Q: What does PET-OMAD-S+D3(BJ) (machine-learned potential) give for S<sub>5</sub>SeSnZr<sub>2</sub> (P3m1, no. 156) (at 2 GPa)?
A: The V/N is 20 Å^3/atom.

Q: What does PBEsol give for CaGeLa<sub>2</sub>N (P4/mmm, no. 123)?
A: The V/N is 24 Å^3/atom.